Simulation summary

* Ba3CuAu2 [Pnma]: r²SCAN ΔEf -0.53 eV/atom
* Tl2Pb2O3 [C2/c, monoclinic]: r²SCAN ΔEf -0.97 eV/atom
* MnFe3Co4 [Im-3m, cubic]: r²SCAN ΔEf -0.23 eV/atom
* Ir2Zn2B [Cmcm]: r²SCAN ΔEf -0.33 eV/atom
* Y2Pd3ZnGe4 [P-4m2, tetragonal]: r²SCAN ΔEf -0.74 eV/atom
* Ba3Au4In2Ga2 [P-3m1, trigonal]: r²SCAN ΔEf -0.60 eV/atom
* Ca2MgCr2O8·2H2O [P-1]: r2SCAN+U ΔEf -2.13 eV/atom
* LiAgHfSe3 [P21/m]: r²SCAN ΔEf -1.13 eV/atom
* MnSb4SeS6 [C2/m]: r2SCAN+rVV10 ΔEf -0.42 eV/atom
* Ru2HfSi [P4/mmm, tetragonal]: r²SCAN ΔEf -0.77 eV/atom
* Ca4Mg3Zn [P4/mmm, tetragonal]: r²SCAN ΔEf -0.11 eV/atom
* Gd2Ti2O5Te2 [I4/mmm, tetragonal]: r2SCAN+rVV10 ΔEf -2.92 eV/atom
* Ba2Zn3In4Ge [P-4m2]: r²SCAN ΔEf -0.41 eV/atom
* CaFeF5 [P21/c]: r2SCAN+U ΔEf -3.32 eV/atom
* Rb2Al2As2O7 [P-3m1, trigonal]: r²SCAN ΔEf -2.32 eV/atom
* C13H15Cl2NO3Ru [P-1, triclinic]: r2SCAN+rVV10 ΔEf -0.32 eV/atom
* Ba2Ni2Si [R-3m, rhombohedral]: r2SCAN+rVV10 ΔEf -0.35 eV/atom
* Ni6Ge2Si [P-62m, hexagonal]: r²SCAN ΔEf -0.36 eV/atom
* ScPaCl6 [C2/m, monoclinic]: r2SCAN+rVV10 ΔEf -2.29 eV/atom
* K2MgCuH5 [Cmc21, orthorhombic]: r²SCAN ΔEf -0.21 eV/atom
* Cs3MnH5 [I4/mcm, tetragonal]: r²SCAN ΔEf -0.26 eV/atom
* Pd5SnSb [P4/mmm]: r²SCAN ΔEf -0.47 eV/atom
* Sc2PdAl6 [P-3m1]: r²SCAN ΔEf -0.52 eV/atom
* Ca2Cu3 [Cmce, orthorhombic]: r²SCAN ΔEf -0.10 eV/atom
* Tm5Os4Ge10 [P4/mbm, tetragonal]: r²SCAN ΔEf -0.59 eV/atom
* SrAlSb [Pnma, orthorhombic]: r2SCAN+rVV10 ΔEf -0.74 eV/atom
* Y2Rh7P4 [Pmn21, orthorhombic]: r²SCAN ΔEf -1.11 eV/atom
* C14H15NO7 [P21]: r2SCAN+rVV10 ΔEf -0.35 eV/atom
* V5Cr4Rh [P4/mmm, tetragonal]: r²SCAN ΔEf -0.10 eV/atom
* BaRhIn3 [Cmmm, orthorhombic]: r²SCAN ΔEf -0.54 eV/atom
* Cd(NH3)2B6O10N2H6 [Fdd2, orthorhombic]: r2SCAN+rVV10 ΔEf -1.51 eV/atom
* La8RuCu2 [C2/m, monoclinic]: r²SCAN ΔEf -0.11 eV/atom